Calculated properties

Calculations on BeZrP2 (P3m1) with r2SCAN yield a volume of 17 Å³ per atom.